Computed values

formula, symmetry, system, functional, remark, result
monoclinic LaAlPAs, Cm, -, B1WC, -, theoretical lowest direct bandgap 0.814 eV; median energy of optical excitations 4.069 eV
orthorhombic Zr3CP, Cmcm, -, PBEsol, -, E_form -1.15 eV per atom
spinel ZnGa2O4, Fd-3m, +0.8% uniaxial strain along [001], r2SCAN, -, average electron effective mass 0.26 mₑ
tetragonal Rb2SnH5F, I4mm, -, PET-MAD-S 1.6 (machine-learned potential), -, cell volume per atom 17.8 Å3/atom
tetragonal Ra2Sr2SiGe, P-4m2, on the lattice of Ba2Sr2SiGe, HSE12s, -, theoretical Eg 0.36 eV
monoclinic HfH2S2, C2/m, on the lattice of HfH2Se2, r2SCAN+D3(BJ), doubtful, hole effective mass mh* harmonically averaged over directions 0.431 mₑ; Poisson's ratio νH in the Hill approximation 0.124
γ-Ba4Ta2O9, P63/m, at 8 GPa, HSE06, -, theoretical lowest direct bandgap 5.379 eV
tetragonal Sr2CoPd3Al4, P-4m2, -, MS-PBEl, -, total magnetic moment per atom 0.08 μ_B/atom
monoclinic NiNb2S4Se2, C2/m, -, r2SCAN+D3(BJ), -, mean density of states in a window of roughly ±0.2 eV centred on EF 0.175 states/eV per atom
Mo4MnGaSe8, F-43m, -2% biaxial strain in the (111) plane, PBEsol, -, total magnetic moment per atom 0.29 μ_B/atom
wurtzite-derived Mg2PN3, -, +0.75% uniaxial strain along [001], PBEsol, -, median energy of optical excitations 8.762 eV; E_strained − E_unstrained 0.241 meV atom⁻¹; stress along the uniaxial loading direction (positive for tension) 1.064 GPa
rhombohedral InGa2B2Bi5, R3m, on the lattice of InGa2B2Sb5, r2SCAN, -, average nearest-neighbor distance 2.471 Å; average distance from the Bi site to the atoms in its nearest-neighbour shell 2.515 Å
Li4SnSiS6, P1, +4.5% uniaxial strain along [100], r2SCANh, -, onset energy of strong light absorption (abs. coeff. 10/μm) 3.678 eV; reflectance at 589 nm 13.98 %; optical constant n at 589 nm 2.194; absorption index k at 589 nm 0.000; optical constant n at 193 nm 2.575; absorption index k at 193 nm 1.141
NiN4H6O4, C2/m, -, LDA, -, average electron effective mass 2.89 mₑ
tetragonal Zr3Pt4Sb4, I-42m, -, PET-OMat-S (machine-learned potential), without LO-TO splitting, highest Γ-point phonon frequency 221 cm⁻¹
hexagonal Ba5As3, P63/mcm, "+4.5% biaxial strain in the (0001) plane, other dimensions held", HSE06, -, mean density of states in a window of roughly ±0.4 eV centred on EF 0.303 states/eV per atom
Ta2Nb2CN3, Cm, -1% uniaxial strain along [100], r2SCAN, -, cell volume per atom 10.7 Å3/atom
rhombohedral Ge3Te4, R-3m, at 3 GPa, r2SCAN+rVV10, -, cell volume per atom 25.7 Å3/atom
Sc5Sb3S, P63/mcm, -, PBEsol, -, mean density of states in a window of roughly ±0.4 eV centred on EF 0.702 states/eV per atom
monoclinic Ca4Mg2As2BiSb, Cm, -, SevenNet-0 (machine-learned potential), -, cell volume per atom 28.7 Å3/atom
tetragonal CoNi4Fe3, I4/mmm, on the lattice of CoPt4Fe3, r2SCAN, "doubtful: the cells may be in different spin or electronic states, so their differences needn't come from the stated change", total magnetic moment per atom 1.55 μ_B/atom
rhombohedral Sr3V2O8 (strontium orthovanadate), R-3m, -1% biaxial strain in the (10-10) plane, LDA, doubtful, hole effective mass mh* harmonically averaged over directions 2.009 mₑ
tetragonal TiMn5Ge2, P-4m2, at 12 GPa, PBEsol+SOC, -, mean density of states in a window of roughly ±0.2 eV centred on EF 1.141 states/eV per atom; maximum site-projected spin moment 0.636 μ_B; highest atom-resolved orbital moment mL in absolute value 0.010 μ_B
NbCo4Ru5, P4/mmm, -, PBEsol, -, cell volume per atom 12.5 Å3/atom
rhombohedral Rh2Pt3Cu2, R3m, at 16 GPa, PBEsol, -, cell volume per atom 13.0 Å3/atom
trigonal Sr6SbP5, P31m, -, BLYP, -, theoretical lowest direct bandgap 0.903 eV
FePd2Se2, Ibam, -, r2SCAN, -, total magnetic moment per atom 0.49 μ_B/atom
tetragonal CoNi2In3, P4/mmm, -, r2SCAN, -, mean density of states in a window of roughly ±0.2 eV centred on EF 0.440 states/eV per atom; spin polarization ratio near the Fermi energy -22.79 %; Voigt–Reuss–Hill shear modulus 51.57 GPa; Young's modulus (Voigt–Reuss–Hill average) 136.1 GPa; c11 161.6 GPa; c12 111.9 GPa
CaPb2S3, I4/mmm, -, PBEsol, -, E_form -1.11 eV per atom
monoclinic In5Ga3N8, C2/m, -, PBEsol, -, cell volume per atom 11.4 Å3/atom
BaCaSeTe, P21/m, Pm order with 50% unlike pairs, PET-OMAD-S+D3(BJ) (machine-learned potential), -, energy relative to the ordered R3m structure -2.211 meV atom⁻¹
orthorhombic Pt3Ni2GeSi4, Amm2, -, rMS-RPBEl, doubtful: it includes the strain energy of another functional's geometry, E_form -0.33 eV per atom